Calculated properties

| Crystal | System | Functional | Remark | Cl-Mg distance in the product between the atoms that were meant to bond [Å] | Bond distance of the new S–O bond in the final state [angstrom] |
|---|---|---|---|---|---|
| bare MgO(100) surface | ligand transfer O* + SO2Cl2 → O-SO2Cl* + Cl*, which hands Cl to a top Mg atom (originally bonded to 5 O), surface area of 1.41 nm² per cell | r²SCAN+rVV10 | the ligand ends on another atom | 3.77 | 1.55 |